Calculated properties

compound, space group, case, method, remark, calculated bandgap [eV], expt.
BaHTeI, P6₃mc, -, HSE06, -, 3.31, -
ordered Ta₂In₀.₅Ga₀.₅, C2/m, "(001) biaxial strain, ε = +1%", PBEsol, -, 0.00, -
Ge₇Se₆Te, C2/m, -, r2SCAN0, doubtful, 0.83, -
beta-brass (CuZn), Pm-3m, "ε_biax = +1.5% in the (111) plane, all other strains zero", PBEsol, -, 0.00, "unstrained CuZn (Pm-3m): band gap = 0 eV (metallic, no gap)"
Sr₂AuSn, Amm2, at the lattice parameters of Sr₂AuAl, mBEEF, -, 0.00, -
beta-Al2TiO5, Cmcm, +2% uniaxial strain along [001], r²SCAN, -, 3.51, -
C20H17ClN2O4, P1, -, GW (G0W0@r2SCAN), -, 5.62, -
Sr₄As₂ClBr, P-1, P2/m site ordering, CAM-B3LYP, -, 4.58, -